Computed values

According to ωB97X-D3(BJ), the reactant complex of the gas-phase protolysis CuI + CH3CH(CH3)OH → Cu(CH3CH(CH3)O) + HI (total electron spin 0) has a r_Cu–I (bond cleaved in the reaction) of 2.37 Å, a Mayer bond order for the copper–iodine bond that undergoes cleavage in the reaction of 1.03, a r_H–O (bond cleaved in the reaction) of 0.97 Å, a Mayer bond order for the hydrogen–oxygen bond that undergoes cleavage in the reaction of 0.95, a Cu-O bond distance (bond that forms during the reaction) of 1.98 Å and a Cu-O Mayer bond order (bond formed by the reaction) of 0.35.